Crystal & Case & Functional & Remark & Si-B distance (bond to the leaving group) [Å] & Magnitude of the imaginary frequency [cm-1] & Si-O distance (forming bond) [Å] & Angle between the forming bond and the bond to the leaving group [degrees] \\
\hline
the first transition state in the aqueous cleavage of the Si-B bond of SiF3-BH3⁻ (a cluster model of boron-doped silicon) by F⁻ & 3 further explicit waters, etchant at 1 mol/L, associative path; at this point: Si-O forms and H transfer & B3LYP-D4/C-PCM & continuum solvation is poor at so high a charge & 1.990 & 102 & 2.011 & 93 \\